Calculated properties

CaLu2Se4 (I41/amd) | r2SCAN+rVV10 | volume: 26.4 Å³ per atom
tungsten dichloride dioxide (#42) | r2SCAN+rVV10 | formation energy per atom: -1.81 eV per atom; vs observed: WO2Cl2 (phase not stated): formation enthalpy = -187.2 kcal/mol
antimony trifluoride (#40) | r2SCAN+rVV10 | formation energy per atom: -2.51 eV per atom; vs observed: formation enthalpy = -2.372 eV/atom (orthorhombic, 298 K)
HfH (P42/mmc) | r2SCAN | mass per unit volume: 12.05 g/cm³ | energy relative to the most stable decomposition products: -13 meV per atom | cohesive energy E<sub>c</sub>: 4.79 eV per atom | density of states at the Fermi level: 0.36 per eV per atom
HgAu<sub>2</sub>SiTe<sub>4</sub> (#121) | r2SCAN+rVV10 | formation energy per atom: -0.03 eV per atom
MgHg2Se3 (P3m1) | r2SCAN with spin-orbit coupling | single-axis share of the spin texture at the conduction band minimum in r²SCAN: 50 % | CBM spin splitting (r2SCAN): 4 meV | VBM spin splitting (r2SCAN): 3 meV | α<sub>R</sub> (CBM, r2SCAN): 1.05 eV Å | Rashba spin-orbit coupling strength at the top of the valence band in r2SCAN: 0.12 eV Å
RbTiO(BO3) (P3) | r2SCAN | volume: 14.1 Å³ per atom
KMn<sub>2</sub>PSe (#107) | r2SCAN+rVV10 | volume: 22.6 Å³ per atom
Na<sub>5</sub>LuMo<sub>4</sub>O<sub>16</sub> (#88) | r2SCAN | magnetic moment: 0.00 μB per atom
Pt<sub>4</sub>CdInSi (#123) | PBEsol | volume: 16.2 Å³ per atom
ReOBr<sub>2</sub> (#12) | optB86b-vdW | mass per unit volume: 7.13 g/cm³ | energy relative to the most stable decomposition products: 101 meV per atom | density of states at the Fermi level: 0.80 per eV per atom
TaNb<sub>3</sub>O<sub>10</sub> (#1) | HSE06 | calculated band-gap energy: 4.19 eV